First-principles data

As measured, Ti (P63/mmc) has a bulk modulus of 108.4 GPa (α). According to r²SCAN, alpha-titanium has a bulk modulus B of 118 GPa.
At the LDA level, CdZn4S3Se2 (R3m) shows a directionally averaged hole effective mass (harmonic mean) of 0.341 m_e.
According to MACE-MPA-0 (machine-learned potential), InB3N4 (P-6m2) (remark: doubtful: it includes the strain energy of another functional's geometry) has a formation energy of 0.9 eV per atom.
At the GGA-PBEsol level, Sr2CaRu3O9 (P4/mmm) shows a near-Fermi-level density of states (DOS, window half-width ≈ 0.4 eV) of 0.568 states/eV per atom, a spin polarization around the Fermi energy of 2.96 % and a maximum atom-resolved spin moment of 0.891 Bohr magnetons.
At the GGA-PBE level, In2GaAl3P2N4 (P1) (biaxially strained by +1.2% in the (001) plane) (remark: doubtful) shows a directionally averaged hole effective mass (harmonic mean) of 0.393 m_e.
At the GGA-PBEsol level, GeSi3O8 (C2/m) (-2.4% biaxial strain in the (001) plane) shows a distance from O to its farthest first-shell neighbor of 1.903 angstrom and an out-of-plane strain normal to (001) of 2.392 %.
At the r2SCAN+rVV10 level, ordered GeSe0.5Te0.5 (P2_1/m) (shear strain of +3.6% between the [010] and [100] directions) shows an average nearest-neighbor distance of 2.623 angstrom, a d_min(Te–first shell) of 2.781 angstrom and a distance from Te to its farthest first-shell neighbor of 3.401 angstrom.
At the GGA-PBEsol level, ScCu3In2O6 (C2/m) (biaxially strained by +1.2% in the (001) plane) shows a distance from Cu to its farthest first-shell neighbor of 1.824 angstrom and an out-of-plane strain normal to (001) of -0.767 %.
At the GGA-PBE level, HfTiO4 (I-4m2) (+2.25% shear strain between [110] and [001]) shows a distance from O to its farthest first-shell neighbor of 2.150 angstrom.
According to GGA-PBEsol, IrCoSi2 (Pmn2_1) (in the unit cell of IrPtSi2) has a near-Fermi-level density of states (DOS, window half-width ≈ 0.2 eV) of 0.808 states/eV per atom.
According to LDA, MnGeS2 (C2/m) (remark: doubtful: it includes the strain energy of another functional's geometry) has a formation energy of -0.4 eV per atom.
According to r2SCAN+SOC, Pb3GeSi6 (R3m) (remark: doubtful) has a near-Fermi-level density of states (DOS, window half-width ≈ 0.2 eV) of 0.117 states/eV per atom.